First-principles data

Compound; Symmetry; Case; Functional; Frequency below which heat is carried (50%) [cm-1]; Frequency below which heat is carried (90%) [cm-1]
Sr2MnO3F; P4/nmm; at 300 K; r2SCAN+U; 74; 373
arsenopyrite-type RuSbS; -; T = 600 K; DFT (r2SCAN); 67; 131
TlMnCl3; Pnma; at 300 K; r2SCAN+U+rVV10; 25; 133
Ba4GaSbO8; Cmmm, orthorhombic; T = 600 K; DFT (r2SCAN); 53; 294
GeSi64; P-43m, cubic; T = 600 K; DFT (r2SCAN); 125; 270
Sr2LaTaN4; Pmn21, orthorhombic; T = 300 K; DFT (r2SCAN); 50; 125
cuprous aluminum tetrabromide; P-42c, tetragonal; T = 300 K; r2SCAN+rVV10; 26; 55
LaB2O4Cl; P-1; at 600 K; DFT (r2SCAN); 421; 940
CsAgNpS3; Cmcm, orthorhombic; T = 300 K; r2SCAN+rVV10; 42; 100
Ti5Ge4; Pnma, orthorhombic; T = 600 K; DFT (r2SCAN); 69; 160
Mg2GaPN4; Pmn21; at 300 K; DFT (r2SCAN); 89; 189
GeSiSe3; C2/m; at 600 K; r2SCAN+rVV10; 54; 137
Fe3TeO8; P2, monoclinic; T = 600 K; r2SCAN+U; 83; 227
ScPSe2S2; P-1; at 300 K; r2SCAN+rVV10; 36; 102
CoGaTeO6; P42nm, tetragonal; T = 300 K; r2SCAN+U; 98; 206
MgHgSi2P4; I-4, tetragonal; T = 600 K; DFT (r2SCAN); 36; 185
SrRhGe3; I4mm, tetragonal; T = 300 K; DFT (r2SCAN); 65; 134
MnSc2Se2S2; Cm, monoclinic; T = 600 K; DFT (r2SCAN); 55; 175
beta-PrZnPO; R-3m; at 300 K; DFT (r2SCAN); 55; 117
ThSiO4; I41/amd; at 600 K; DFT (r2SCAN); 61; 220
SmOBr; P4/nmm; at 600 K; r2SCAN+rVV10; 69; 423
CuZnCr4S8; F-43m, cubic; T = 300 K; DFT (r2SCAN); 51; 134
Co2MnSn; Fm-3m; at 300 K; DFT (r2SCAN); 118; 219
AlB2-type tantalum diboride; -; T = 600 K; DFT (r2SCAN); 118; 528
MnV2Se4S2; R3m, rhombohedral; T = 600 K; r2SCAN+rVV10; 71; 139
CaTe3O8; C2/c, monoclinic; T = 600 K; DFT (r2SCAN); 53; 234
Ba2SiTe2S2; P21/m, monoclinic; T = 600 K; r2SCAN+rVV10; 31; 70
trisodium trithioarsenite; P213, cubic; T = 300 K; DFT (r2SCAN); 38; 90
tetragonal lanthanum orthovanadate; I41/amd, tetragonal; T = 600 K; DFT (r2SCAN); 60; 172
Ba2SrAl2As4; C2/m, monoclinic; T = 300 K; r2SCAN+rVV10; 44; 118
Ca3Mg2Cu2As4; P-3m1; at 600 K; DFT (r2SCAN); 66; 130
thallic phosphate; Cmcm, orthorhombic; T = 300 K; DFT (r2SCAN); 54; 194